wurtzite CoO (P63mc), double counting: following, bands: pbesol, kelvin: 600 by PBEsol+DMFT at 600 K with no U on the anions, paramagnetic -> band gap of the paramagnetic state from DMFT 1.17 eV, largest screened local moment along one axis from paramagnetic DMFT 2.80 μB, largest single-axis instantaneous local moment from dynamical mean-field theory 2.83 μB